Calculated properties

PBEsol predicts that AlIr2Ti (Fm-3m) (keeping the TiCo2Al lattice) has a density of states within about 0.2 eV of the Fermi level of 1.069 states/eV per atom and a mean Fermi velocity of 2.496 10⁵ m/s.

PBEsol predicts that L21 MnCo2Sb (external pressure of 1.5 GPa) has a density of states within about 0.2 eV of the Fermi level of 0.783 states/eV per atom, a mean Fermi velocity of 2.614 10⁵ m/s, a spin polarisation near the Fermi level of -44.63 % and a largest spin moment on one atom of 3.394 μB.

OFR2 gives Sn2AlCuO6 (R3) a density of states within about 0.2 eV of the Fermi level of 0.696 states/eV per atom.

HSE12s predicts that InRhIrZr (I-4m2) has a density of states within about 0.2 eV of the Fermi level of 0.207 states/eV per atom and a mean Fermi velocity of 8.912 10⁵ m/s.

WC predicts that PdNiZr4 (P4/mmm) has a density of states within about 0.2 eV of the Fermi level of 0.840 states/eV per atom.

r²SCAN predicts that Au2VNb2 (I4/mmm) has a density of states within about 0.2 eV of the Fermi level of 0.733 states/eV per atom, a Drude plasma energy (mean over directions) of 4.080 eV, a Drude plasma energy (in the basal plane) of 4.369 eV, a Drude plasma energy (along c) of 3.428 eV, a resistivity times mean free path, ρλ (mean over directions) of 11.52 10⁻¹⁶ Ω m² and a resistivity times mean free path, ρλ (in the basal plane) of 10.10 10⁻¹⁶ Ω m².

PBEsol predicts that Sc3Se2S (Immm) (+1% uniaxial strain parallel to [001]) has a density of states within about 0.2 eV of the Fermi level of 0.529 states/eV per atom, an energy relative to the unstrained cell of 0.531 meV/atom and a uniaxial stress, positive in tension of 0.948 GPa.

HSEsol predicts that MoWTaHf (Pmmm) has a density of states within about 0.2 eV of the Fermi level of 0.996 states/eV per atom and a mean Fermi velocity of 5.926 10⁵ m/s.

HSE06 gives MoP (P-6m2) (+2.25% shear deformation between [11-20] and [1-100]) a density of states within about 0.2 eV of the Fermi level of 0.291 states/eV per atom, a mean Fermi velocity of 7.812 10⁵ m/s, an energy relative to the unstrained cell of 2.936 meV/atom and a shear stress of 2.986 GPa.

SOGGA gives TaV2HfC4 (Pmm2) a density of states within about 0.2 eV of the Fermi level of 0.408 states/eV per atom.

rev-vdW-DF2 gives La4PAsSb2 (P2/m) (+1% uniaxial strain parallel to [001]) a density of states within about 0.2 eV of the Fermi level of 0.142 states/eV per atom.

SCAN predicts that Ga2CdPt2 (P-3m1) has a density of states within about 0.2 eV of the Fermi level of 0.330 states/eV per atom.

r²SCAN predicts that GaNi2Mg (P4/mmm) (keeping the MgPt2Ga lattice) has a density of states within about 0.2 eV of the Fermi level of 0.535 states/eV per atom, a mean Fermi velocity of 4.824 10⁵ m/s and a largest spin moment on one atom of 0.000 μB.

SCAN+rVV10 predicts that SnSiP2 (I-42d) has a density of states within about 0.2 eV of the Fermi level of 0.113 states/eV per atom.

vdW-DF-cx gives Cu2AgAu (P4/mmm) a density of states within about 0.2 eV of the Fermi level of 0.264 states/eV per atom and a mean Fermi velocity of 8.779 10⁵ m/s.

BEEF-vdW gives Zr3S3Se2Te (P3m1) a density of states within about 0.2 eV of the Fermi level of 0.220 states/eV per atom.